Crystal & Case & Method & Remark & Result \\
\hline
V_O with added Se near the a-SiO$_{2}$/a-InGaZnO$_{4}$ interface & z = 1.3 Å into amorphous InGaZnO$_{4}$, with z = 0 at interface 1 & r²SCAN & one site in one model; a metastable level in HSE06; the glass itself may hold the carrier; includes a wider rearrangement of the stack; the same calculation in HSE06 missed its lab check & (+3/+2) charge transition level above the VBM of amorphous InGaZnO$_{4}$ 0.60 eV; (+2/+1) charge transition level above the VBM of amorphous InGaZnO$_{4}$ 1.50 eV; (+1/0) charge transition level above the VBM of amorphous InGaZnO$_{4}$ 0.54 eV \\
N on O's site near the interface of amorphous Al2O3 on amorphous InGaZnO4 & 0.4 Å into the amorphous Al2O3 from interface 2, at a site bonded to 2 Al + 2 In & TASK & one site in one model; a metastable level in HSE06; the glass itself may hold the carrier; the same calculation in HSE06 missed its lab check & (0/-1) charge transition level above the VBM of amorphous InGaZnO$_{4}$ 0.92 eV \\